When nitrogen incorporated in place of oxygen in an amorphous Ga-Zn-O network (Ga-to-Zn ratio of 1 to 5) (fourfold O site in the pristine host, with Ga at 1.84 Å and Zn at 1.96, 2.06 and 2.15 Å) is calculated with DD-PBE0 (remark: a learned potential made the glass; not checked against measurements, and a related check on crystals missed; a single hole may be bound too weakly; one site in one model), the transition level below conduction band (+1/0) is 1.98 eV, the transition level below conduction band (0/-1) is 1.89 eV, the transition level above valence band (+1/0) is 1.62 eV and the transition level above valence band (0/-1) is 1.71 eV.
We ran DD-PBE0 on interstitial O in amorphous In-Ga oxide (In:Ga = 2:1) (at a site where it rests at charge 0 as a peroxide ion, with O bonded to Ga at 1.98 Å, In at 2.30 Å, In at 2.32 Å, and O bonded to Ga at 2.13 Å, In at 2.13 Å) (remark: a learned potential made the glass; not checked against measurements, and a related check on crystals missed; one site in one model) and found that its transition level below conduction band (0/-2) is 1.23 eV and its transition level above valence band (0/-2) is 1.92 eV.